PW6B95-D3(BJ)//ωB97X-D3(BJ) gives the gas-phase protolysis Pt(CH3)3Cp + HCl → Pt(CH3)2CpCl + CH4 (remark: the same calculation in ωB97M-V missed its lab check on activation energies) a transition-state enthalpy at 298 K (relative to the separated reactants, singlet path, step 1 of 2) of 113.9 kJ/mol.

PW6B95-D3(BJ)//ωB97X-D3(BJ) predicts that the gas-phase reaction Ru(C2H5)Cp(CO)2 + cyclo[CH2SiH2CH2SiH2] → Ru(CH2SiH2CH2SiH2CH2CH3)Cp(CO)2 (second reactant: a molecular model of a carbosilane ring of two Si; surface modeled: a low-k organosilicate) (remark: not checked against measurements; part of the path wasn't followed, so the barrier may be higher) has a transition-state enthalpy at 298 K (relative to the separated reactants, singlet path, step 1 of 2) of 215.5 kJ/mol.

PW6B95-D3(BJ)//ωB97X-D3(BJ) gives the gas-phase silylation reaction PtCl2(CO)2 + SiH2Cl2 → Pt(SiHCl2)Cl(CO)2 + HCl (remark: not checked against measurements; a lower saddle may exist) a transition-state enthalpy at 298 K (relative to the separated reactants, singlet path, step 2 of 2) of 100.4 kJ/mol.

r2SCAN-D4//ωB97X-D3(BJ) predicts that the gas-phase silylation Ru(MeCp)2 + SiH4 → Ru(MeCp)(SiH3) + MeCpH (MeCpH: 1-methylcyclopentadiene) (remark: not checked against measurements) has a transition-state enthalpy at 298 K (relative to the separated reactants, singlet path, step 1 of 2) of 136.9 kJ/mol.

PW6B95-D3(BJ)//ωB97X-D3(BJ) gives the gas-phase reaction Al(CH3CH(CH3)O)(CH3)2 + SiH(OSiH3)3 → Al(Si(OSiH3)3)(CH3)2 + CH3CH(CH3)OH (second reactant: a molecular model of a hydride; surface modeled: silica) (remark: not checked against measurements; another of the model's groups binds in the highest saddle, which may lie too low) a transition-state enthalpy at 298 K (relative to the separated reactants, singlet path, step 1 of 2) of 66.9 kJ/mol.

PW6B95-D3(BJ)//ωB97X-D3(BJ) gives the gas-phase silylation Ir(acac)(cod) + Si2H6 → Ir(SiH3)(cod) + SiH3OC(CH3)(CHC(CH3)(O)) (acac: acetylacetonate, cod: 1,5-cyclooctadiene) (remark: not checked against measurements; a far lower saddle may exist) a transition-state enthalpy at 298 K (relative to the separated reactants, singlet path, step 1 of 2) of 39.2 kJ/mol.

r2SCAN-D4//ωB97X-D3(BJ) gives the bimolecular gas-phase abstraction step CH3 + PtF6 → CH3F + PtF5 (remark: the same calculation in ωB97M-V missed its lab check on activation energies; spin-contaminated; part of the path wasn't followed, so the barrier may be higher; strong spin-orbit coupling is left out) a transition-state enthalpy at 298 K (relative to the separated reactants, doublet path) of 1.2 kJ/mol.

ωB97M-V//ωB97X-D3(BJ) predicts that the gas-phase addition of BH3 to MoO2Br2 to form MoH(O)(BH2O)Br2 (remark: not checked against measurements) has a transition-state enthalpy at 298 K (relative to the separated reactants, singlet path, step 2 of 2) of -60.4 kJ/mol.

PBE0-D3(BJ)//ωB97X-D3(BJ) predicts that the gas-phase reaction SiCl3(CH2CH2CH3) + Si(NH2)4 → Si(NH2)3(NHSiCl2(CH2CH2CH3)) + HCl (second reactant: a molecular model of an amino group; surface modeled: silicon nitride) (remark: not checked against measurements) has a transition-state enthalpy at 298 K (relative to the separated reactants, singlet path, step 2 of 2) of -18.1 kJ/mol.

ωB97M-V//ωB97X-D3(BJ) predicts that the gas-phase oxidative addition Rh(EtCp) + SiH4 → RhH(EtCp)(SiH3) (remark: this method missed its lab check on activation energies) has a transition-state enthalpy at 298 K (relative to the separated reactants, triplet path, step 2 of 2) of -60.7 kJ/mol.

CCSD(T)//ωB97X-D3(BJ) (ωB97X-V for some structures) predicts that the metathesis reaction MoOF4 + AlH(CH3)2 → MoH(O)F3 + Al(CH3)2F in the gas phase (remark: not checked against measurements; its basis overbinds saddles with such heavy atoms, so the barrier is probably too low) has a transition-state enthalpy at 298 K (relative to the separated reactants, singlet path, step 2 of 2) of -105.0 kJ/mol.

PW6B95-D3(BJ)//ωB97X-D3(BJ) predicts that the gas-phase silylation reaction MoO2Br2 + Si2H6 → MoO2(SiH3)Br + SiH3Br (remark: not checked against measurements; DFT didn't confirm the whole path; part of the path wasn't followed, so the barrier may be higher) has a transition-state enthalpy at 298 K (relative to the separated reactants, singlet path) of 113.1 kJ/mol.

PW6B95-D3(BJ)//ωB97X-D3(BJ) gives the formation of Co(SiH3)2(CO)2(NO) from Co(CO)2(NO) and Si2H6 by gas-phase oxidative addition (remark: the same calculation in ωB97M-V missed its lab check on activation energies; spin-contaminated) a transition-state enthalpy at 298 K (relative to the separated reactants, singlet path, step 1 of 2) of -9.5 kJ/mol.

ωB97M-V//ωB97X-D3(BJ) gives the gas-phase ligand exchange MoF6 + AlH(CH3)2 → MoHF5 + Al(CH3)2F (remark: not checked against measurements) a transition-state enthalpy at 298 K (relative to the separated reactants, singlet path, step 2 of 2) of -119.5 kJ/mol.

PW6B95-D3(BJ)//ωB97X-D3(BJ) predicts that the gas-phase reaction Hf(CH3O)(MeCp)2(CH3) + cyclo[OSiH2OSiH2] → Hf(OSiH2OSiH2OCH3)(MeCp)2(CH3) (second reactant: a molecular model of a siloxane ring of two Si; surface modeled: silica) (remark: not checked against measurements) has a transition-state enthalpy at 298 K (relative to the separated reactants, singlet path, step 2 of 2) of -104.5 kJ/mol.

r2SCAN-D4//ωB97X-D3(BJ) predicts that the formation of PtH2(CH3)2(CO) from Pt(CH3)2(CO) and H2 by gas-phase oxidative addition (remark: the same calculation in ωB97M-V missed its lab check on activation energies; strong spin-orbit coupling is left out) has a transition-state enthalpy at 298 K (relative to the separated reactants, triplet path, step 2 of 2) of 168.3 kJ/mol.

r2SCAN-D4//ωB97X-D3(BJ) predicts that the gas-phase addition VOCl3 + BH3 → VH(BH2O)Cl3 (remark: not checked against measurements; one step's saddle wasn't found in DFT) has a transition-state enthalpy at 298 K (relative to the separated reactants, singlet path, step 2 of 2) of -8.6 kJ/mol.

PBE0-D3(BJ)//ωB97X-D3(BJ) gives the gas-phase addition of HCHO to MoO2Cl2 to form Mo(HCOO)(OH)Cl2 (remark: not checked against measurements) a transition-state enthalpy at 298 K (relative to the separated reactants, singlet path, step 2 of 2) of 176.2 kJ/mol.

r2SCAN-D4//ωB97X-D3(BJ) gives the gas-phase oxidative addition Ru(C2H5)Cp(CO) + CH4 → RuH(C2H5)(CH3)Cp(CO) (remark: the same calculation in ωB97M-V missed its lab check on activation energies; a lower saddle may exist) a transition-state enthalpy at 298 K (relative to the separated reactants, singlet path, step 2 of 2) of 59.1 kJ/mol.

PBE0-D3(BJ)//ωB97X-D3(BJ) predicts that the gas-phase formation of Ta(NH2NH)Br4 and HBr from TaBr5 and N2H4 by protonolysis (remark: the same calculation in ωB97M-V missed its lab check on activation energies) has a transition-state enthalpy at 298 K (relative to the separated reactants, singlet path, step 1 of 2) of -34.0 kJ/mol.

r2SCAN-D4//ωB97X-D3(BJ) predicts that the gas-phase addition MoO2I2 + HCHO → Mo(HCOO)(OH)I2 (remark: not checked against measurements) has a transition-state enthalpy at 298 K (relative to the separated reactants, singlet path, step 2 of 2) of 174.2 kJ/mol.

PBE0-D3(BJ)//ωB97X-D3(BJ) gives the metathesis reaction BCl3 + AlI3 → BCl2I + AlClI2 in the gas phase (remark: not checked against measurements) a transition-state enthalpy at 298 K (relative to the separated reactants, singlet path, step 2 of 2) of -11.4 kJ/mol.

ωB97M-V//ωB97X-D3(BJ) gives the gas-phase ligand exchange Ru(C2H5)Cp(CO)2 + AlCl3 → Ru(C2H5)Cl(CO)2 + AlCpCl2 (remark: not checked against measurements) a transition-state enthalpy at 298 K (relative to the separated reactants, singlet path, step 1 of 2) of 38.9 kJ/mol.

PW6B95-D3(BJ)//ωB97X-D3(BJ) gives the bimolecular gas-phase abstraction step SiCl3 + RhCl(CO)2 → SiCl4 + Rh(CO)2 (remark: the same calculation in ωB97M-V missed its lab check on activation energies; the saddle lies below the separated products; part of the path wasn't followed, so the barrier may be higher) a transition-state enthalpy at 298 K (relative to the separated reactants, doublet path) of -115.3 kJ/mol.

r2SCAN-D4//ωB97X-D3(BJ) predicts that the gas-phase silylation Ir(acac)(CO)2 + SiH2Cl2 → Ir(SiHCl2)(CO)2 + Hacac (Hacac: acetylacetone (enol), acac: acetylacetonate) (remark: not checked against measurements) has a transition-state enthalpy at 298 K (relative to the separated reactants, singlet path, step 2 of 2) of 85.7 kJ/mol.

PW6B95-D3(BJ)//ωB97X-D3(BJ) predicts that the gas-phase protolysis MoH2Cp2 + N2H4 → MoH(NH2NH)Cp2 + H2 (remark: the same calculation in ωB97M-V missed its lab check on activation energies; one step's saddle wasn't found in DFT) has a transition-state enthalpy at 298 K (relative to the separated reactants, singlet path, step 1 of 2) of 254.3 kJ/mol.

PBE0-D3(BJ)//ωB97X-D3(BJ) gives the gas-phase insertion pathway from RhH(CO)4 + SiH2 to Rh(SiH3)(CO)4 (remark: the same calculation in ωB97M-V missed its lab check on activation energies; a lower saddle may exist) a transition-state enthalpy at 298 K (relative to the separated reactants, singlet path, step 2 of 2) of -89.5 kJ/mol.

CCSD(T)//ωB97X-D3(BJ) predicts that the gas-phase oxidative addition RhCp + SiH2Cl2 → Rh(SiH2Cl)CpCl (remark: the same calculation in ωB97M-V missed its lab check on activation energies; its basis overbinds saddles with such heavy atoms, so the barrier is probably too low) has a transition-state enthalpy at 298 K (relative to the separated reactants, singlet path, step 2 of 2) of -144.2 kJ/mol.

ωB97M-V//ωB97X-D3(BJ) gives the bimolecular gas-phase abstraction step SiCl3 + MoOF4 → SiCl3F + MoOF3 (remark: this method missed its lab check on activation energies; part of the path wasn't followed, so the barrier may be higher) a transition-state enthalpy at 298 K (relative to the separated reactants, doublet path) of -9.1 kJ/mol.

PW6B95-D3(BJ)//ωB97X-D3(BJ) (ωB97X-V for some structures) gives the gas-phase oxidative addition Ru(cymene) + H2 → RuH2(cymene) (cymene: p-cymene) (remark: the same calculation in ωB97M-V missed its lab check on activation energies; DFT didn't confirm the whole path) a transition-state enthalpy at 298 K (relative to the separated reactants, triplet path, step 2 of 2) of -57.7 kJ/mol.

CCSD(T)//ωB97X-D3(BJ) gives the gas-phase insertion pathway from AlF3 + SiH2 to Al(SiH2F)F2 (remark: the same calculation in ωB97M-V missed its lab check on activation energies) a transition-state enthalpy at 298 K (relative to the separated reactants, singlet path, step 2 of 2) of -124.4 kJ/mol.

ωB97M-V//ωB97X-D3(BJ) gives the gas-phase silylation Pt(MeCp)(CH3)3 + SiH2Cl2 → Pt(SiHCl2)(MeCp)(CH3)2 + CH4 (remark: not checked against measurements; DFT didn't confirm the whole path; part of the path wasn't followed, so the barrier may be higher) a transition-state enthalpy at 298 K (relative to the separated reactants, singlet path, step 2 of 2) of 113.0 kJ/mol.